Simulation summary

We ran optB88-vdW//rev-vdW-DF2 on the reaction AlF2I* → AlF2* + I* on Al-terminated Al3Ti(110) (remark: this method puts whole depositions too far uphill) and found that its reaction energy (each species adsorbed separately) is 0.26 eV.
We ran RPBE//rev-vdW-DF2 on N(CH3)2 transfer from adsorbed Si(CH3)3(N(CH3)2) to the Mo(110) surface (leaving adsorbed Si(CH3)3) (remark: not checked against measurements) and found that its reaction energy (each species adsorbed separately) is -0.91 eV.
When the etch step *Ga + *OH + HCl(g) → *Ga-Cl + H2O(g) (HCl turning OH into H2O) on GaN (0001) face bearing H2O on one in four first-layer Ga atoms and OH on all the others (1.05 nm^2 surface supercell) is calculated with ωB97M-V//r2SCAN+rVV10 (remark: not checked against measurements; other bonds change too; the polar slab has an unscreened field; the surface is metastable, as it has a lower form), the reaction energy (from the separated reactants to the separated products) is -0.23 eV and the reaction energy (from the separated reactants to the adsorbed products, before desorption) is -0.57 eV.
We ran r2SCAN+rVV10 on the etch step *RuO3 + *F → RuO3F(g) (the Ru is an adatom, and takes F from the terrace) on Ru(0001) + 1.0 F nm⁻² (terrace) (1.01 nm^2 surface supercell) (remark: not checked against measurements; a structure isn't fully relaxed; other bonds change too) and found that its reaction energy (to the adsorbed products, before desorption) is 0.27 eV.
When MoOCl2(ads) → MoOCl(ads) + Cl(ads) on hexagonal MoSi2(10-11) (Si termination) is calculated with r2SCAN+rVV10//rev-vdW-DF2 (remark: this method puts whole depositions too far uphill), the reaction energy (each species adsorbed separately) is -0.12 eV.
We ran rev-vdW-DF2//r2SCAN+rVV10 on the reaction Hf(NMe2)4 → Hf(NMe2)3* + NMe2* (Hf(NMe2)4 = tetrakis(dimethylamido)hafnium) at a full inhibitor layer of 3-hexyne (bound by hexyne + H* → C6H11*; 2.8 per nm²) on native copper oxide modeled as Cu2O(100) with 5.6 bridging OH nm⁻² (simulation cell cross-section 1.43 nm²) (remark: not checked against measurements; a product has no bond to the surface, and might desorb; a surface atom is drawn up, over an unknown barrier) and found that its reaction energy (from the separated reactants to the adsorbed products) is 0.79 eV.
We ran rev-vdW-DF2 on the reaction Al(N(CH3)2)(acac)* → Al(N(CH3)2)* + acac* on Al/Ni-terminated NiAl(110) (acac: acetylacetonate) (remark: this method puts whole depositions too far uphill) and found that its reaction energy (each species adsorbed separately) is 1.53 eV.
When the reaction CH3CCH* → CH3C* + CH* on Si-terminated C54-TiSi2(111) is calculated with rev-vdW-DF2 (remark: not checked against measurements), the reaction energy (each species adsorbed separately) is 0.48 eV.